Simulation summary

formula	case	method	remark	hafnium 4f7/2 core-electron binding energy shift (ΔCEBE) from the same level in the substrate [eV]
HfO2 (amorphous, 6.7 surface F per nm²)	surface Hf atom (bonded to 4 O and 2 F, and to F of the adsorbate; 3.4 Å below the adsorbate-free surface's top heavy atom) beside intact adsorbed WF6, coverage = 0.84/nm2	PBEsol ΔSCF on r2SCAN+rVV10 geometries	its lab check passed, but had no case like this; one small patch, and a learned potential made the glass; the surface is metastable, as it has a lower form; a bond of the surface opens; less sure for a transition metal in a compound	0.84